| formula | symmetry | system | theory | electronic DOS in a window of about ±0.2 eV centered on the Fermi energy [states/eV per atom] |
|---|---|---|---|---|
| Zr4AsC2S | P-6m2, hexagonal | at the lattice parameters of Zr4AsN2S | mBEEF | 0.382 |
| SnSiC | Imm2, orthorhombic | - | r²SCAN+D3(BJ) | 0.190 |